- Pb4SSeTe2 [P2/m], neutral S-on-Te antisite (site 2 of 2), 32-atom cell, from the pure elements: hybrid DFT (HSE06) (remark: doubtful: it includes the strain energy of another functional's geometry) ΔEf 0.01 eV
- CuIrS₂ [P2₁/m, no. 11], v(S)⁰ center (site 2 of 2), 32-atom cell, from the pure elements: DFT-PBEsol ΔEf 2.62 eV
- BaIr₄Ge₆ [I4̄2m, no. 121], v(Ge)⁰ center (site 2 of 2), 33-atom cell, from the pure elements: DFT (r2SCAN) (remark: doubtful) ΔEf 0.88 eV
- TiMoGe₄ [C2/m, no. 12], v(Mo)⁰ center, 36-atom cell, from the pure elements: DFT (LDA) (remark: doubtful: it includes the strain energy of another functional's geometry) ΔEf 2.93 eV
- BaCaLa [P4/nmm, no. 129], Ca(La)⁰ center, 24-atom cell, from the pure elements: hybrid DFT (HSE06) (remark: doubtful: it includes the strain energy of another functional's geometry) ΔEf 0.25 eV
- Ta2VW3 [P4/mmm], neutral V-on-Ta antisite, 24-atom cell, from the pure elements: r2SCAN+rVV10 ΔEf 0.24 eV
- ZnCrAlS₄ [Imma, no. 74], Cr(Al)⁰ center, 28-atom cell, from the pure elements: DFT-PBEsol ΔEf 1.07 eV
- CaHf₄S₈ [R3̄m, no. 166], v(Hf)⁰ center (site 1 of 2), 26-atom cell, from the pure elements: r2SCAN+SOC (remark: doubtful: it includes the strain energy of another functional's geometry) ΔEf 4.78 eV
- ZrNb5N6 [R32], neutral O interstitial, 48-atom cell, from the pure elements: MACE-MPA-0 (machine-learned potential) ΔEf 1.03 eV
- ZrCrGe [P31m, no. 157], Zr(Cr)⁰ center, 27-atom cell, from the pure elements: hybrid DFT (HSE06) (remark: doubtful: it includes the strain energy of another functional's geometry) ΔEf -0.31 eV
- HgZnSe₂ [P3m1, no. 156], v(Se)⁰ center (site 6 of 8), 48-atom cell, from the pure elements: r2SCAN+D3(BJ) (remark: doubtful: it includes the strain energy of another functional's geometry) ΔEf 2.28 eV
- Sn₃Ge₁₁Si₂ [P3m1, no. 156], Sn(Ge)⁰ center (site 3 of 11), 48-atom cell, from the pure elements: DFT (r2SCAN) ΔEf 0.06 eV
- NiZnAs [P4/nmm, no. 129], Niᵢ⁰ center, 24-atom cell, from the pure elements: r2SCAN+rVV10 ΔEf 0.53 eV
- ScRhNi₄ [F4̄3m, no. 216], v(Rh)⁰ center, 24-atom cell, from the pure elements: PET-OMat-S (machine-learned potential) ΔEf 1.59 eV
- CrPt₆Cu [Fm3̄m, no. 225], Cr(Cu)⁰ center, 32-atom cell, from the pure elements: DFT-PBEsol ΔEf -0.81 eV
- Pt3Pd2Zn4 [P-3m1], neutral Zn vacancy (next to 3 Pd, 4 Pt and 1 Zn), 36-atom cell, from the pure elements: TM (remark: doubtful: it includes the strain energy of another functional's geometry) ΔEf 2.28 eV
- Sn₂Ge₃SSe₄ [Cm, no. 8], v(Ge)⁰ center (site 1 of 3), 30-atom cell, from the pure elements: TM (remark: doubtful: it includes the strain energy of another functional's geometry) ΔEf 0.12 eV
- Ru₂RhCo₃Al₆ [Pm, no. 6], v(Co)⁰ center (site 2 of 3), 36-atom cell, from the pure elements: hybrid DFT (HSE06) (remark: doubtful: it includes the strain energy of another functional's geometry) ΔEf 1.38 eV
- AuInSn [P6₃mc, no. 186], v(Au)⁰ center, 24-atom cell, from the pure elements: r2SCAN+SOC (remark: doubtful: it includes the strain energy of another functional's geometry) ΔEf 0.65 eV
- Y3PdIn5 [P31m], neutral In interstitial, 27-atom cell, from the pure elements: hybrid DFT (HSE06) (remark: doubtful: it includes the strain energy of another functional's geometry) ΔEf 2.36 eV
- Sn₂Si₇C [R3m, no. 160], C(Si)⁰ center (site 5 of 7), 40-atom cell, from the pure elements: mBEEF (remark: doubtful: it includes the strain energy of another functional's geometry) ΔEf 2.12 eV
- ScHf₄In₅ [P4/mmm, no. 123], Nᵢ⁰ center, 40-atom cell, from the pure elements: DFT-PBEsol (remark: doubtful) ΔEf -1.29 eV
- Ba₂TiNbO₆ [P4/mmm, no. 123], Nbᵢ⁰ center, 30-atom cell, from the pure elements: DFT-PBEsol (remark: doubtful: two programs disagree under PBEsol) ΔEf 6.90 eV
- cubic Li₂S, v(S)⁰ center, 48-atom cell, S-rich: DFT (LDA) (remark: doubtful: it includes the strain energy of another functional's geometry) ΔEf 4.94 eV
- Ti4MoCu3 [P4/mmm], neutral Cu vacancy (next to 6 Cu and 8 Ti), 32-atom cell, from the pure elements: DFT (r2SCAN) ΔEf 1.24 eV
- RbIn4 [I4/mmm], neutral In vacancy (5-fold site), 25-atom cell, In-rich: GAM (remark: doubtful: it includes the strain energy of another functional's geometry) ΔEf 0.46 eV
- ScCu4Al [F-43m], neutral Cu-on-Sc antisite, 24-atom cell, from the pure elements: DFT-PBEsol ΔEf 1.98 eV
- ScZr3Zn8 [P3m1], neutral Zr vacancy (next to 1 Sc, 12 Zn and 3 Zr), 36-atom cell, from the pure elements: DFT-PBEsol ΔEf 1.84 eV
- La₆GeP₂Te₃ [P1̄, no. 2], v(Te)⁰ center (site 1 of 2), 36-atom cell, from the pure elements: r2SCAN+SOC (remark: doubtful: it includes the strain energy of another functional's geometry) ΔEf 4.39 eV
- MgYIr₄ [F4̄3m, no. 216], Ir(Mg)⁰ center, 24-atom cell, from the pure elements: DFT-PBEsol ΔEf 2.69 eV
- TaCoAl₅ [P4/mmm, no. 123], v(Ta)⁰ center, 28-atom cell, from the pure elements: PET-OMat-S (machine-learned potential) ΔEf 0.21 eV
- Pt₃GaO₈ [R3̄m, no. 166], Ga(Pt)⁰ center, 24-atom cell, from the pure elements: GAM (remark: doubtful: it includes the strain energy of another functional's geometry) ΔEf -2.63 eV